Task: estimate the r²SCAN+rVV10 result for the reaction La-O + NH3 → La-NH2 + H-O of one molecule with one La-O bond in glassy LaAlO$_3$ (one 2.79 Å bond, chosen for its low-lying saddle point, between the attacked La (bonded to 6 O) and the leaving O (bonded to 4 La, at 87°, 127° and 130° to the bond)) (remark: this method missed its lab check on reaction energies; a learned potential made the glass; other bonds change too; the search is unsure in glasses with a metal; the attacked bond doesn't fully break).
Answer: ΔG of reaction at 25 °C, 1 bar per gas 0.06 eV, ΔG of reaction at 400 °C, 1 bar per gas 0.73 eV and ΔG of reaction at 900 °C, 1 bar per gas 1.58 eV